Computed values

Ba2BiKO (P4/mmm) by HSE06 => theoretical smallest direct gap 0.729 eV
wolframite-type GaO4Ta, ε_[100] = +1%, uniaxial by DD-RSH-CAM => theoretical smallest direct gap 6.612 eV
BrCsF2 (R-3m) by HSE06 => theoretical smallest direct gap 4.896 eV
Br2CY2 (R-3m), +2.4% shear, axes [11-20] and [0001] by HSE06+D3 => theoretical smallest direct gap 1.701 eV, energy relative to the unstrained cell 0.202 meV/atom, shear stress 0.108 GPa